We ran r2SCAN with semicore states on a Zn atom (bonded to 5 O at 1.98 to 2.25 Å) in gallium zinc oxide (amorphous, 1 Ga per 2 Zn) (melt-quench model no. 6, without defects) (remark: such values missed their lab check; a learned potential made the glass) and found that its nuclear quadrupole coupling constant C_Q of ⁶⁷Zn is 11.7 MHz.
We ran LAK on r2SCAN geometries on a Zn atom (bonded to 4 O at 1.90 to 2.03 Å) in gallium zinc oxide (amorphous, 1 Ga per 5 Zn) (melt-quench model no. 3, without defects) (remark: such values missed their lab check; a learned potential made the glass) and found that its nuclear quadrupole coupling constant C_Q of ⁶⁷Zn is -20.0 MHz.
When a Zn atom (bonded to 4 O; 3.78 Å from the defect) at interstitial H (charge -1; as a hydroxyl; nearest metals Zn at 2.4 Å, Zn at 2.4 Å, In at 2.6 Å, Zn at 2.7 Å and In at 2.9 Å) in indium zinc oxide (amorphous, 1 In per 5 Zn) is calculated with LAK on r2SCAN geometries (remark: such values missed their lab check; a learned potential made the glass; it may ionize in a larger cell; metals trap two of the electrons, and in HSE06 such forms are almost never as stable as charge +1), the nuclear quadrupole coupling constant C_Q of ⁶⁷Zn is 12.6 MHz.
When a Zn atom (bonded to 4 O; 2.89 Å from the defect) at an O vacancy (charge 0; the missing O was bonded to 1 Ga and 2 Zn; nearest metals Ga at 1.5 Å, Zn at 1.6 Å, Zn at 1.8 Å, Zn at 2.9 Å and Zn at 3.8 Å) in gallium zinc oxide (amorphous, 1 Ga per 1 Zn) is calculated with HSE06 on r2SCAN geometries (remark: such values missed their lab check; a learned potential made the glass), the nuclear quadrupole coupling constant C_Q of ⁶⁷Zn is 27.3 MHz.